DFT results

According to rev-vdW-DF2//r²SCAN+rVV10, MoO2Cl2 adsorbed on a full inhibitor layer of butanal (bound by butanal → C4H7O* + ½ H2; 4.0 per nm²), less one molecule per cell, on bare (110) face of tungsten (1.48 nm² of surface per supercell) (remark: not checked against measurements) has an E_ads of the molecule (negative = bound) of -3.67 eV.